According to HSE06 on r²SCAN geometries, an O atom (bonded to 1 In, 1 Ga and 1 Zn; 1.77 Å from the defect) at an O vacancy (charge +2; the missing O was bonded to 2 Ga and 1 Zn; nearest metals Zn at 2.1 Å, Ga at 2.3 Å, Ga at 2.8 Å, Zn at 3.1 Å and In at 3.1 Å) in amorphous In-Ga-Zn-O (In:Ga:Zn = 2:1:2) (remark: such values missed their lab check; a learned potential made the glass) has a ¹⁷O quadrupole coupling constant (C_Q) of 5.50 MHz.

According to LAK ΔSCF on r²SCAN geometries, an O atom (neighbours Ga at 1.86 Å (which has 4 O), Ga at 1.88 Å (4 O), Zn at 1.99 Å (3 O); 2.93 Å from the defect) at an O vacancy holding one H (charge +1; as H on metal; the missing O was bonded to 1 In and 2 Ga; nearest metals Zn at 2.0 Å, In at 2.3 Å, Ga at 2.7 Å, Ga at 3.1 Å and Ga at 3.4 Å) in amorphous In-Ga-Zn-O (In:Ga:Zn = 1:4:1) (remark: not checked against measurements; a learned potential made the glass; includes a lasting rearrangement of the glass; without the cell's charged background, about 0.2 eV higher per unit of positive charge) has an O 1s BE shift vs. mean O BE of the defect-free film of 0.34 eV.

According to r2SCAN, interstitial O2 in amorphous In-Zn-O (In:Zn = 1:3) (charge -2, as a peroxide ion, with O bonded to Zn at 1.91 Å, Zn at 2.10 Å, and O bonded to Zn at 2.17 Å, In at 2.26 Å, In at 2.34 Å) (remark: a learned potential made the glass) has a length of the O-O bond of 1.476 Å, a highest defect-mode frequency in the harmonic, fixed-host approximation of 877 1/cm and a ⟨q_Bader⟩ of those O atoms of -0.71 e.

According to rev-vdW-DF2//r²SCAN+rVV10, the reaction [C2H3O2]* + Hf(NMe2)4 → NMe2* + [C2H3O2]Hf(NMe2)3 (Hf(NMe2)4 = tetrakis(dimethylamido)hafnium) at a full inhibitor layer of acetic acid (bound by AcOH + NH2* → C2H3O2* + NH3; 4.3 per nm²), less one molecule per cell, on amorphous Si3N4, surface groups: 4.3 NH2/nm² + 4.3 NH/nm² (1.16 nm² cell) (remark: not checked against measurements; its edge-sharing tetrahedra may be unusually reactive; one patch of a glass that a learned potential made; the separated products may be too high; the slab has a lower form) has a reaction energy including product desorption, relative to the separated reactants of -0.88 eV.